DFT results

Crystal; Space group; Method; Lattice constant a [Å]; Lattice constant c [Å]; Density [g/cm³]; Mean distance to the nearest neighbour [Å]
CaPbSe2; P4/mmm; DFT-PBE; 4.319; 6.099; 5.914; 3.049